Relaxed structures from a DFT study of one HF molecule in amorphous SiOₓ with x = 1.5 (modelled as Si44O66)

They can include metastable forms, forms that only their symmetry keeps from distorting, and reference structures, such as a clean host or a free molecule. Many lattices were held, and may come from another functional. Learned potentials proposed many of the starting structures, and made any amorphous part.

A cell of the film with one added HF (1 F, 1 H, 66 O and 44 Si atoms), relaxed in r2SCAN+rVV10:
112
Lattice="12.0841 -0.2065 0.1246 -0.2069 12.0452 -0.0414 0.1246 -0.0413 11.9298" pbc="T T T"
Si 6.676 8.292 0.063
O 4.606 4.848 0.236
Si 9.541 11.227 0.416
Si 4.153 3.338 0.582
Si 3.225 8.475 0.676
O 10.566 3.873 0.84
Si 8.795 8.281 0.985
O 2.61 3.361 1.071
Si 0.715 7.122 1.129
O 9.404 9.783 1.136
O 1.156 5.57 1.197
O 9.746 0.344 1.55
O 1.941 8.074 1.594
Si 5.232 8.749 1.747
O 5.122 2.888 1.806
Si 1.688 4.288 2.032
O 11.523 7.167 2.195
Si 10.863 3.307 2.365
O 0.406 3.375 2.449
O 5.612 10.217 2.356
O 8.918 7.607 2.456
O 5.598 7.519 2.76
Si 10.006 1.194 2.891
Si 10.256 7.089 3.221
O 3.584 11.7 3.245
Si 5.612 3.315 3.32
O 5.906 4.946 3.44
Si 5.085 11.143 3.55
O 8.606 1.507 3.644
O 6.283 0.333 3.843
O 10.896 0.291 3.903
Si 5.27 6.396 3.86
Si 10.213 4.929 4.017
Si 2.639 4.963 4.028
O 3.654 6.269 3.977
O 1.08 11.734 4.082
Si 7.088 1.724 4.167
Si 2.769 0.231 4.412
O 2.778 1.84 4.396
O 10.619 8.064 4.459
Si 3.759 3.095 4.765
O 11.547 5.163 4.94
O 4.977 10.211 4.886
Si 11.731 11.747 4.934
O 9.033 4.5 5.095
O 5.872 6.919 5.255
Si 0.881 5.001 5.482
O 11.253 10.345 5.552
O 3.1 11.79 5.839
Si 10.735 8.844 5.864
O 0.786 3.482 6.041
O 0.054 0.942 6.073
Si 4.305 10.777 6.271
O 4.056 3.145 6.38
Si 7.165 2.22 6.496
O 10.332 2.618 6.45
Si 9.04 3.622 6.48
O 1.135 6.033 6.688
O 7.879 10.46 6.727
Si 11.856 2.196 6.812
Si 6.18 7.182 6.808
O 7.631 7.876 6.945
O 11.803 8.081 6.856
O 5.479 11.652 6.993
O 2.361 8.313 7.076
Si 8.725 9.077 7.066
Si 0.996 7.49 7.348
O 7.881 0.953 7.36
O 6.27 5.74 7.513
O 5.01 8.047 7.535
Si 6.988 11.538 7.541
Si 5.098 2.847 7.605
Si 3.706 9.03 7.628
O 9.208 4.539 7.813
O 0.076 2.359 8.258
H 9.051 1.04 8.412
O 4.44 1.777 8.653
Si 5.785 4.759 8.711
O 0.89 7.196 8.933
O 10.969 10.362 9.031
F 9.7 0.907 9.113
O 3.456 9.532 9.148
O 6.951 11.291 9.128
Si 9.615 9.403 9.198
Si 8.701 4.75 9.345
O 7.148 4.305 9.512
O 8.811 6.341 9.626
Si 0.474 1.679 9.67
O 4.768 5.581 9.686
O 2.084 1.887 9.902
Si 3.643 1.466 10.038
O 1.212 10.666 10.069
Si 11.863 11.235 10.09
Si 9.956 7.34 10.235
Si 7.826 10.461 10.214
Si 12.074 6.509 10.312
Si 2.803 10.474 10.297
O 3.532 11.922 10.289
O 9.614 3.896 10.371
O 12.022 4.899 10.611
O 6.789 9.319 10.746
O 11.747 2.313 10.936
O 4.362 2.302 11.239
Si 11.018 3.735 11.173
Si 4.871 6.101 11.219
O 6.334 6.775 11.433
O 8.345 11.423 11.418
O 0.605 7.444 11.504
O 11.053 11.18 11.511
O 3.712 7.176 11.586
O 3.045 9.755 11.718
O 9.799 7.351 11.875

A cell of the film with one added HF (1 F, 1 H, 66 O and 44 Si atoms), relaxed in r2SCAN+rVV10:
112
Lattice="12.1691 0.0529 -0.1121 0.053 12.0625 -0.1557 -0.1116 -0.1557 11.8774" pbc="T T T"
Si 7.683 4.583 -0.106
O 2.265 6.081 0.059
O 0.742 0.685 0.16
O 2.836 11.143 0.29
O 3.148 1.647 0.677
O 5.549 7.31 0.722
Si 1.867 7.535 0.673
O 0.258 7.726 0.749
O 8.679 10.938 0.791
Si 2.12 0.457 1.015
Si 11.291 6.64 0.977
O 6.878 0.923 1.223
O 7.652 4.842 1.483
O 12.131 5.363 1.573
Si 7.888 11.909 1.806
O 10.198 7.152 2.047
O 2.477 7.674 2.172
Si 5.502 7.052 2.342
O 1.854 0.4 2.617
O 6.957 10.919 2.672
O 8.947 0.667 2.794
O 2.428 5.135 2.865
Si 7.29 5.615 2.886
Si 3.31 6.528 3.004
O 5.7 8.549 3.024
O 8.327 8.653 3
Si 0.788 5.128 3.067
Si 9.069 7.199 3.241
O 10.881 2.444 3.413
Si 6.991 9.469 3.392
O 6.781 4.432 3.93
O 0.504 6.481 3.928
Si 9.857 1.287 3.955
Si 12.097 3.345 4.059
Si 1.733 0.832 4.197
O 1.269 2.391 4.308
O 10.755 0.093 4.608
O 3.423 6.864 4.599
O 3.175 0.748 4.939
O 8.838 1.93 5.029
O 5.043 2.617 4.972
O 6.997 9.808 4.972
F 7.258 6.957 5.243
Si 6.003 3.912 5.256
Si 0.231 7.217 5.34
O 0.781 8.759 5.253
Si 10.073 7.16 5.359
Si 0.055 11.97 5.386
O 5.597 0.031 5.501
O 11.593 3.846 5.519
Si 4.531 1.238 5.67
H 6.508 7.376 5.723
O 5.078 5.127 5.834
O 9.693 5.665 5.942
Si 4.169 6.468 5.989
Si 6.36 10.813 6.08
O 5.205 7.727 6.337
O 9.502 8.36 6.321
O 7.072 3.383 6.358
Si 0.577 9.943 6.354
Si 8.387 2.445 6.493
O 1.087 6.46 6.502
Si 10.557 4.471 6.599
O 11.98 0.937 6.753
O 9.561 3.329 7.143
O 1.98 10.238 7.14
O 4.358 1.425 7.287
Si 5.142 9.158 7.268
O 11.672 9.484 7.365
O 9.381 10.779 7.389
O 8.151 1.173 7.456
Si 2.381 6.51 7.496
Si 10.064 9.299 7.528
Si 7.98 11.638 7.556
O 11.394 5.046 7.843
O 3.084 3.524 8.144
Si 2.978 9.433 8.148
O 1.981 1.101 8.273
Si 0.374 1.19 8.347
O 2.377 7.923 8.335
Si 3.338 1.952 8.429
O 12.068 2.691 8.732
Si 2.316 4.745 8.977
Si 0.055 4.223 9.121
O 7.768 8.037 9.114
Si 6.271 8.661 9.236
O 12.006 0.198 9.332
Si 9.353 8.236 9.469
O 3.015 10.139 9.618
O 9.992 6.787 9.78
Si 7.389 11.359 9.806
O 3.827 1.772 9.961
O 5.354 7.579 10.017
O 6.358 10.079 10.04
O 11.521 4.693 10.397
O 6.562 0.624 10.477
Si 12.053 11.711 10.692
O 9.505 9.148 10.819
O 0.634 10.218 10.78
Si 10.314 5.655 10.909
Si 3.318 5.199 11.039
O 6.514 5.371 10.985
Si 2.219 9.951 11.024
O 9.022 4.718 11.152
Si 5.285 6.427 11.155
Si 9.162 10.708 11.172
O 10.527 11.576 11.151
Si 4.077 2.191 11.528
O 7.245 2.873 11.53
O 2.426 8.455 11.56
O 3.8 3.783 11.716
Si 6.31 1.576 11.767

A cell of the film with one added HF (1 F, 1 H, 66 O and 44 Si atoms), relaxed in r2SCAN+rVV10:
112
Lattice="12.1691 0.0529 -0.1121 0.053 12.0625 -0.1557 -0.1116 -0.1557 11.8774" pbc="T T T"
Si 7.694 4.585 -0.112
O 0.744 0.719 0.12
O 2.301 6.103 0.113
O 2.819 11.166 0.297
O 3.153 1.667 0.655
O 5.549 7.308 0.716
Si 1.87 7.552 0.705
O 0.263 7.719 0.802
O 8.7 10.945 0.793
Si 2.109 0.493 0.998
Si 11.284 6.631 0.987
O 6.884 0.923 1.214
O 7.682 4.85 1.482
O 12.104 5.34 1.576
Si 7.879 11.899 1.802
O 10.183 7.133 2.061
O 2.483 7.71 2.226
Si 5.493 7.034 2.33
O 1.812 0.484 2.588
O 6.926 10.894 2.628
O 8.916 0.647 2.826
O 2.404 5.128 2.831
Si 7.287 5.606 2.879
Si 3.312 6.491 3.011
O 5.692 8.517 3.031
O 8.307 8.643 3.019
Si 0.768 5.1 3.067
H 2.63 9.238 3.162
Si 9.064 7.205 3.257
O 10.869 2.42 3.424
Si 6.964 9.468 3.388
F 2.813 10.028 3.653
O 0.491 6.454 3.933
Si 9.852 1.257 3.972
O 6.823 4.451 3.962
Si 12.08 3.324 4.071
Si 1.736 0.825 4.189
O 1.249 2.381 4.365
O 10.76 0.061 4.602
O 3.433 6.813 4.596
O 3.187 0.772 4.91
O 5.053 2.633 4.958
O 7 9.826 4.957
O 8.851 1.902 5.061
O 0.763 8.725 5.249
Si 6.018 3.911 5.273
Si 10.08 7.146 5.38
Si 0.24 7.182 5.355
Si 0.071 11.951 5.37
O 5.613 0.052 5.494
O 11.551 3.873 5.506
Si 4.535 1.249 5.652
O 5.135 5.15 5.843
O 9.638 5.664 5.961
Si 4.22 6.493 5.994
Si 6.35 10.818 6.073
O 5.179 7.766 6.319
O 9.478 8.346 6.32
Si 0.585 9.925 6.34
O 7.077 3.364 6.371
Si 8.389 2.424 6.517
O 1.11 6.439 6.506
Si 10.528 4.474 6.607
O 11.993 0.932 6.73
O 1.973 10.224 7.145
O 9.554 3.324 7.166
Si 5.148 9.154 7.246
O 4.356 1.446 7.268
O 11.662 9.467 7.34
O 9.376 10.773 7.377
O 8.152 1.166 7.492
Si 2.417 6.508 7.49
Si 10.058 9.296 7.52
Si 7.971 11.625 7.556
O 11.379 5.056 7.839
Si 2.993 9.438 8.149
O 3.089 3.538 8.155
O 1.986 1.113 8.269
Si 0.378 1.192 8.326
O 2.399 7.92 8.332
Si 3.344 1.962 8.419
O 12.064 2.695 8.712
Si 2.311 4.756 8.98
Si 0.053 4.226 9.107
O 7.774 8.043 9.134
Si 6.272 8.669 9.224
O 12.006 0.194 9.304
Si 9.359 8.248 9.472
O 3.004 10.136 9.628
O 10.006 6.801 9.781
Si 7.385 11.351 9.805
O 3.846 1.778 9.947
O 5.359 7.58 10.008
O 6.352 10.077 10.052
O 11.528 4.7 10.39
O 6.572 0.629 10.469
Si 12.05 11.73 10.671
O 9.528 9.162 10.818
O 0.622 10.229 10.788
Si 10.322 5.664 10.902
Si 3.318 5.212 11.044
O 6.516 5.37 10.99
Si 2.208 9.97 11.033
O 9.029 4.728 11.143
Si 5.288 6.43 11.142
O 10.523 11.606 11.134
Si 9.168 10.72 11.168
Si 4.089 2.202 11.512
O 7.261 2.875 11.537
O 2.416 8.483 11.604
O 3.816 3.795 11.707
Si 6.318 1.578 11.76

A cell of the film with one added HF (1 F, 1 H, 66 O and 44 Si atoms), relaxed in r2SCAN+rVV10:
112
Lattice="12.1691 0.0529 -0.1121 0.053 12.0625 -0.1557 -0.1116 -0.1557 11.8774" pbc="T T T"
Si 7.681 4.591 -0.106
O 2.234 6.077 0.045
O 0.731 0.697 0.146
O 2.815 11.141 0.291
O 3.135 1.643 0.653
O 5.538 7.322 0.726
Si 1.867 7.524 0.679
O 0.238 7.732 0.8
O 8.702 10.96 0.798
Si 2.1 0.459 1.01
Si 11.275 6.599 0.987
O 6.871 0.924 1.22
H 12.044 9.361 1.25
O 7.693 4.867 1.486
O 12.139 5.344 1.573
F 11.999 10.251 1.585
Si 7.884 11.913 1.805
O 10.186 7.118 2.06
O 2.474 7.653 2.175
Si 5.49 7.05 2.342
O 1.861 0.442 2.613
O 6.939 10.906 2.641
O 8.914 0.676 2.821
O 2.425 5.115 2.859
Si 7.285 5.615 2.885
Si 3.309 6.506 3.011
O 5.704 8.533 3.044
O 8.321 8.649 3.008
Si 0.79 5.107 3.076
Si 9.069 7.209 3.262
O 10.88 2.43 3.424
Si 6.984 9.476 3.392
O 0.497 6.47 3.924
Si 9.857 1.271 3.969
O 6.817 4.45 3.958
Si 12.089 3.332 4.075
Si 1.736 0.832 4.198
O 1.263 2.388 4.351
O 10.752 0.071 4.606
O 3.43 6.83 4.598
O 3.183 0.751 4.933
O 5.052 2.622 4.958
O 7.028 9.828 4.964
O 8.86 1.921 5.06
Si 6.014 3.906 5.268
Si 0.261 7.205 5.345
O 0.803 8.746 5.258
Si 10.099 7.165 5.376
Si 0.059 11.953 5.372
O 5.612 0.037 5.493
O 11.569 3.862 5.519
Si 4.541 1.239 5.66
O 5.128 5.144 5.834
O 9.668 5.673 5.94
Si 4.222 6.494 5.987
Si 6.368 10.815 6.08
O 5.192 7.759 6.317
O 9.486 8.345 6.333
O 7.074 3.364 6.368
Si 0.586 9.935 6.355
Si 8.394 2.435 6.517
O 1.115 6.44 6.494
Si 10.541 4.482 6.606
O 11.983 0.931 6.733
O 9.551 3.346 7.166
Si 5.16 9.146 7.247
O 1.978 10.242 7.151
O 4.374 1.439 7.276
O 11.666 9.464 7.349
O 9.382 10.775 7.391
O 8.166 1.173 7.49
Si 2.422 6.511 7.48
Si 10.061 9.297 7.534
Si 7.98 11.634 7.565
O 11.385 5.072 7.839
O 3.094 3.535 8.134
Si 3 9.44 8.145
O 1.991 1.114 8.242
Si 0.385 1.197 8.322
O 2.398 7.926 8.317
Si 3.347 1.961 8.412
O 12.076 2.706 8.69
Si 2.323 4.754 8.964
Si 0.061 4.234 9.1
O 7.772 8.046 9.158
Si 6.267 8.667 9.235
O 12.026 0.215 9.316
Si 9.358 8.25 9.489
O 3.019 10.13 9.626
O 10.008 6.802 9.794
Si 7.381 11.352 9.813
O 3.831 1.781 9.946
O 5.347 7.583 10.018
O 6.338 10.084 10.047
O 11.521 4.687 10.384
O 6.572 0.633 10.474
O 0.62 10.225 10.749
Si 12.046 11.725 10.677
O 9.534 9.158 10.839
Si 10.314 5.645 10.896
Si 3.307 5.197 11.035
O 6.503 5.38 11.004
Si 2.201 9.958 11.019
O 9.014 4.721 11.132
O 10.505 11.617 11.088
Si 5.271 6.438 11.158
Si 9.165 10.72 11.173
Si 4.068 2.19 11.517
O 7.233 2.884 11.552
O 2.385 8.46 11.567
O 3.796 3.785 11.714
Si 6.302 1.577 11.766

A cell of the film with one added HF (1 F, 1 H, 66 O and 44 Si atoms), relaxed in r2SCAN+rVV10:
112
Lattice="12.1691 0.0529 -0.1121 0.053 12.0625 -0.1557 -0.1116 -0.1557 11.8774" pbc="T T T"
Si 6.427 1.757 -0.072
O 2.22 6.072 0.074
O 0.729 0.702 0.166
O 2.804 11.141 0.319
O 3.137 1.649 0.676
O 5.514 7.302 0.718
Si 1.8 7.523 0.682
O 0.19 7.694 0.749
O 8.609 10.906 0.759
Si 2.101 0.47 1.028
Si 11.236 6.598 0.982
O 6.93 0.986 1.27
O 7.484 5.086 1.382
O 12.073 5.327 1.591
Si 7.891 11.897 1.807
O 10.136 7.113 2.053
O 2.381 7.67 2.194
Si 5.401 7.107 2.341
O 1.831 0.447 2.63
F 8.836 3.254 2.71
O 6.904 10.938 2.65
O 9.012 0.518 2.821
O 2.395 5.12 2.839
Si 7.192 5.695 2.863
Si 3.24 6.531 3.004
O 5.626 8.602 3.008
O 8.26 8.651 2.989
Si 0.759 5.077 3.066
H 8.009 3.387 3.16
Si 9.028 7.22 3.252
Si 6.935 9.497 3.379
O 11.074 2.215 3.48
O 6.762 4.377 3.836
O 0.468 6.419 3.949
Si 9.918 1.169 3.968
Si 1.744 0.828 4.227
Si -0.012 3.221 4.209
O 1.381 2.41 4.438
O 10.796 12.003 4.509
O 3.389 6.828 4.596
O 3.198 0.657 4.936
O 8.905 1.847 5.034
O 4.994 2.61 4.958
O 6.995 9.818 4.956
Si 5.981 3.883 5.21
O 0.796 8.725 5.257
Si 0.241 7.187 5.352
Si 10.075 7.161 5.362
Si 0.068 11.921 5.402
O 5.641 0.058 5.521
O 11.561 3.846 5.495
Si 4.522 1.215 5.674
O 5.149 5.16 5.759
O 9.655 5.66 5.912
Si 4.204 6.485 5.969
Si 6.362 10.805 6.086
O 7.092 3.339 6.253
O 5.163 7.755 6.313
O 9.46 8.339 6.323
Si 0.591 9.904 6.369
Si 8.403 2.404 6.462
O 1.095 6.44 6.514
Si 10.53 4.468 6.576
O 11.983 0.908 6.755
O 9.537 3.329 7.124
Si 5.147 9.142 7.244
O 1.973 10.203 7.181
O 4.325 1.42 7.285
O 11.65 9.438 7.346
O 9.379 10.771 7.394
O 8.141 1.17 7.459
Si 2.413 6.482 7.487
Si 10.042 9.285 7.526
Si 7.977 11.632 7.558
O 11.36 5.054 7.82
O 3.046 3.501 8.162
Si 3.002 9.414 8.173
O 1.963 1.071 8.326
O 2.42 7.891 8.336
Si 0.355 1.178 8.354
Si 3.318 1.932 8.446
O 12.05 2.696 8.69
Si 2.284 4.735 8.979
Si 0.019 4.226 9.1
O 7.741 8.033 9.177
Si 6.25 8.689 9.235
O 11.949 0.217 9.35
Si 9.335 8.236 9.477
O 3.011 10.114 9.65
O 9.997 6.795 9.771
Si 7.394 11.379 9.806
O 3.847 1.762 9.967
O 5.284 7.655 10.031
O 6.34 10.118 10.024
O 11.461 4.664 10.376
O 6.617 0.655 10.522
Si 12.029 11.726 10.709
O 9.526 9.149 10.819
O 0.615 10.235 10.781
O 6.438 5.415 10.858
Si 10.273 5.646 10.894
Si 3.274 5.199 11.043
Si 2.194 9.951 11.045
O 8.947 4.757 11.112
Si 5.219 6.466 11.127
Si 9.155 10.702 11.167
O 10.513 11.581 11.202
Si 4.075 2.191 11.535
O 7.176 2.948 11.578
O 2.368 8.452 11.588
O 3.795 3.788 11.711
Si 7.481 4.514 11.71

A cell of the film with one added HF (1 F, 1 H, 66 O and 44 Si atoms), relaxed in r2SCAN+rVV10:
112
Lattice="12.1691 0.0529 -0.1121 0.053 12.0625 -0.1557 -0.1116 -0.1557 11.8774" pbc="T T T"
Si 7.732 4.575 -0.081
O 2.286 6.056 0.075
O 0.759 0.666 0.179
O 2.839 11.107 0.317
O 3.173 1.613 0.678
O 5.583 7.315 0.741
Si 1.884 7.508 0.685
O 0.273 7.693 0.777
O 8.751 10.954 0.824
Si 2.141 0.436 1.029
Si 11.306 6.606 0.991
O 6.882 0.893 1.225
O 7.807 4.891 1.509
O 12.137 5.325 1.586
Si 7.902 11.9 1.816
F 5.292 3.437 1.998
O 10.213 7.112 2.075
O 2.508 7.648 2.179
Si 5.518 7.031 2.352
O 1.873 0.394 2.633
H 5.896 3.5 2.728
O 6.966 10.887 2.653
O 8.921 0.676 2.84
O 2.441 5.109 2.869
Si 7.34 5.621 2.896
Si 3.334 6.493 3.006
O 8.358 8.645 3.035
Si 0.806 5.105 3.076
O 5.742 8.508 3.067
Si 9.12 7.214 3.287
O 10.898 2.426 3.435
Si 7.013 9.462 3.412
O 6.831 4.373 3.916
O 0.515 6.469 3.925
Si 9.883 1.262 3.978
Si 12.116 3.329 4.076
Si 1.768 0.824 4.214
O 1.287 2.378 4.341
O 10.793 0.054 4.585
O 3.473 6.818 4.594
O 3.225 0.762 4.93
O 5.102 2.626 5.001
O 7.057 9.823 4.982
O 8.899 1.9 5.088
Si 6.065 3.907 5.306
Si 0.294 7.203 5.347
O 0.822 8.75 5.261
Si 10.139 7.158 5.399
Si 0.081 11.952 5.393
O 5.653 0.036 5.498
O 11.608 3.85 5.529
Si 4.577 1.232 5.677
O 5.213 5.177 5.832
O 9.705 5.661 5.952
Si 4.268 6.507 5.984
Si 6.404 10.816 6.096
O 5.222 7.78 6.317
O 7.145 3.384 6.386
O 9.521 8.338 6.353
Si 0.613 9.93 6.37
Si 8.448 2.428 6.545
O 1.161 6.439 6.484
Si 10.588 4.476 6.618
O 11.953 0.924 6.75
O 9.608 3.335 7.188
O 2.009 10.235 7.159
O 4.405 1.414 7.29
Si 5.19 9.154 7.265
O 11.7 9.457 7.369
O 9.42 10.772 7.403
O 8.198 1.173 7.519
Si 2.465 6.499 7.472
Si 10.094 9.292 7.555
Si 8.017 11.629 7.585
O 11.435 5.075 7.843
O 1.995 1.124 8.174
O 3.163 3.514 8.188
Si 3.03 9.434 8.155
Si 0.394 1.201 8.323
O 2.439 7.913 8.313
Si 3.366 1.926 8.425
O -0.07 2.653 8.822
Si 2.365 4.754 8.961
Si 0.103 4.236 9.112
O 7.8 8.045 9.15
O 12.073 0.214 9.333
Si 6.294 8.661 9.252
Si 9.382 8.237 9.501
O 3.04 10.12 9.637
O 10.023 6.786 9.797
Si 7.412 11.348 9.831
O 3.811 1.657 9.955
O 5.39 7.564 10.036
O 6.37 10.078 10.067
O 11.566 4.699 10.392
O 6.622 0.64 10.482
Si 12.085 11.71 10.687
O 0.65 10.208 10.776
Si 10.342 5.637 10.908
O 9.542 9.142 10.854
Si 3.333 5.193 11.029
O 6.544 5.362 11.04
Si 2.232 9.93 11.034
O 9.053 4.687 11.119
O 10.548 11.585 11.113
Si 5.31 6.417 11.178
Si 9.192 10.706 11.189
Si 4.084 2.146 11.504
O 7.269 2.87 11.608
O 3.764 3.732 11.607
O 2.426 8.43 11.564
Si 6.315 1.573 11.781

A cell of the film with one added HF (1 F, 1 H, 66 O and 44 Si atoms), relaxed in r2SCAN+rVV10:
112
Lattice="11.8016 -0.0292 0.0445 -0.0291 11.7264 -0.1155 0.044 -0.115 11.9625" pbc="T T T"
Si 2.719 10.796 -0.047
O 5.707 7.792 0.267
O 8.415 2.564 0.419
O 10.654 1.213 0.533
Si 2.461 7.645 0.472
Si 4.573 6.68 0.623
O 10.453 5.036 0.675
O 7.795 5.117 0.712
Si 7.224 3.586 0.799
Si 9.153 5.966 0.971
O 8.878 9.569 1.017
O 6.425 11.427 0.978
Si 11.023 0.921 2.072
Si 2.108 11.528 2.127
O 0.811 0.758 2.153
O 4.814 6.105 2.156
O 9.227 6.486 2.505
Si 9.15 10.108 2.513
Si 6.255 10.983 2.541
O 10.23 11.316 2.489
Si 1.496 7.664 2.634
O 5.371 9.591 2.604
O 11.726 7.202 2.718
O 3.361 0.653 2.911
O 10.563 2.214 2.943
Si 6.684 3.042 2.954
O 7.745 10.646 3.125
O 5.271 2.304 3.161
O 7.921 2.036 3.393
O 2.497 6.591 3.419
Si 10.264 7.355 3.409
O 9.766 8.904 3.416
Si 4.138 6.686 3.54
Si 4.813 0.818 3.618
Si 1.831 9.768 3.643
Si 4.706 8.891 3.926
Si 9.389 2.414 4.041
O 6.694 4.296 3.997
O 3.339 9.698 4.33
O 9.232 3.983 4.526
O 0.753 10.122 4.81
O 4.641 5.921 4.873
O 10.361 6.803 4.916
O 4.659 0.743 5.23
Si 7.762 4.317 5.192
O 5.733 9.061 5.168
O 11.18 0.449 5.848
Si 9.759 1.204 5.935
O 8.548 0.114 6.033
O 7.752 5.727 5.96
Si 0.328 10.969 6.138
O 7.479 3.147 6.314
Si 4.312 5.683 6.433
Si 10.683 6.566 6.489
O 2.701 5.834 6.576
O 0.044 5.457 6.669
Si 6.067 9.617 6.667
Si 4.302 0.441 6.788
O 4.784 4.18 6.802
O 9.296 9.507 6.904
Si 8.109 10.619 6.898
O 11.35 7.912 7.101
O 4.998 10.779 7.124
O 9.697 2.164 7.277
Si 2.045 0.371 7.405
Si 8.575 5.961 7.371
Si 10.852 9.436 7.436
O 1.462 1.924 7.525
Si 1.447 5.353 7.494
O 5.056 6.691 7.466
F 2.377 8.815 7.631
O 4.884 1.688 7.693
Si 8.346 2.987 7.698
Si 4.373 3.2 8.04
H 2.088 7.974 7.969
Si 6.154 7.735 8.082
O 8.646 4.52 8.177
O 7.656 7.043 8.163
Si 2.046 3.239 8.359
O 7.999 11.215 8.413
O 1.48 6.502 8.695
O 7.561 2.123 8.821
O 2.069 11.488 8.817
O 5.074 3.799 9.386
Si 7.77 0.685 9.569
O 5.844 8.142 9.629
Si 10.98 9.519 9.751
Si 0.667 6.76 10.088
O 0.069 8.242 10.115
O 11.348 5.553 10.218
O 11.721 10.852 10.319
Si 1.404 11.563 10.296
O 6.513 0.281 10.502
O 9.121 0.797 10.45
O 9.536 9.326 10.454
Si 1.899 2.905 10.699
O 10.389 3.098 10.725
O 1.322 1.4 10.856
Si 4.796 3.847 10.981
Si 6.383 8.674 11.088
O 3.412 3.054 11.304
Si 11.233 4.352 11.316
O 1.677 6.645 11.333
Si 9.679 1.859 11.515
O 4.704 5.373 11.491
Si 5.844 10.958 11.463
O 4.249 11.237 11.52
O 0.929 3.858 11.603
Si 8.671 8.601 11.616
O 6.052 3.182 11.734
O 9.229 7.094 11.898
O 2.742 9.045 11.868

A cell of the film with one added HF (1 F, 1 H, 66 O and 44 Si atoms), relaxed in r2SCAN+rVV10:
112
Lattice="11.8016 -0.0292 0.0445 -0.0291 11.7264 -0.1155 0.044 -0.115 11.9625" pbc="T T T"
O 9.181 7.221 -0.028
H 11.654 10.321 0.007
Si 2.742 10.801 -0.036
O 5.697 7.771 0.25
O 8.398 2.531 0.438
Si 2.455 7.663 0.474
O 10.661 1.19 0.552
Si 4.553 6.669 0.614
O 10.459 5.027 0.694
O 7.808 5.099 0.713
Si 7.219 3.575 0.812
F 0.014 9.904 0.807
Si 9.159 5.96 0.987
O 8.864 9.631 0.998
O 6.406 11.432 0.985
Si 11.016 0.937 2.108
Si 2.107 11.534 2.132
O 0.803 0.762 2.198
O 4.807 6.104 2.151
O 9.226 6.478 2.522
Si 9.139 10.131 2.51
Si 6.233 10.979 2.546
Si 1.495 7.667 2.625
O 5.32 9.604 2.602
O 10.149 11.397 2.565
O 11.732 7.186 2.723
O 3.356 0.669 2.922
O 10.578 2.267 2.937
Si 6.686 3.057 2.977
O 7.711 10.61 3.132
O 5.278 2.313 3.209
O 7.935 2.062 3.405
O 2.495 6.594 3.419
Si 10.27 7.367 3.401
O 9.774 8.917 3.382
Si 4.135 6.682 3.538
Si 4.808 0.822 3.633
Si 1.83 9.763 3.626
Si 4.688 8.888 3.932
Si 9.404 2.455 4.038
O 6.706 4.313 4.017
O 3.315 9.676 4.37
O 9.245 4.018 4.535
O 0.724 10.122 4.771
O 4.653 5.915 4.866
O 10.357 6.84 4.92
O 4.647 0.717 5.246
Si 7.777 4.341 5.21
O 5.73 9.068 5.163
O 11.191 0.493 5.813
Si 9.765 1.24 5.924
O 8.561 0.143 6.02
O 7.773 5.747 5.983
Si 0.316 10.997 6.081
O 7.505 3.167 6.333
Si 4.336 5.682 6.43
Si 10.711 6.599 6.483
O 0.073 5.494 6.65
O 2.729 5.841 6.572
Si 6.081 9.619 6.658
Si 4.304 0.424 6.805
O 4.806 4.178 6.809
O 9.287 9.526 6.876
Si 8.109 10.649 6.879
O 11.376 7.96 7.076
O 4.982 10.749 7.141
O 9.718 2.177 7.284
Si 2.035 0.339 7.39
Si 8.611 5.979 7.386
O 5.096 6.696 7.45
Si 10.844 9.473 7.396
Si 1.472 5.36 7.484
O 1.468 1.883 7.551
O 4.892 1.673 7.699
Si 8.374 3.006 7.715
Si 4.381 3.192 8.038
Si 6.186 7.738 8.078
O 8.685 4.538 8.192
O 7.691 7.057 8.185
Si 2.049 3.236 8.33
O 8.011 11.235 8.398
O 1.512 6.391 8.749
O 7.596 2.139 8.843
O 1.946 11.332 8.761
O 5.077 3.778 9.392
Si 7.79 0.689 9.575
O 5.854 8.158 9.617
Si 10.953 9.481 9.714
O 0.041 8.199 10.007
Si 0.662 6.726 10.075
O 11.319 5.541 10.238
Si 1.413 11.519 10.284
O 9.522 9.299 10.439
O 11.723 10.756 10.448
O 6.532 0.277 10.501
O 9.139 0.773 10.465
Si 1.895 2.89 10.664
O 1.317 1.371 10.764
O 10.371 3.083 10.751
Si 4.786 3.823 10.986
Si 6.377 8.67 11.091
O 3.404 3.015 11.289
Si 11.225 4.339 11.328
O 1.619 6.684 11.366
Si 9.675 1.84 11.541
O 4.674 5.348 11.494
Si 5.845 10.963 11.463
O 4.253 11.27 11.494
O 0.922 3.824 11.586
Si 8.662 8.606 11.632
O 6.043 3.172 11.751
O 2.815 9.051 11.869
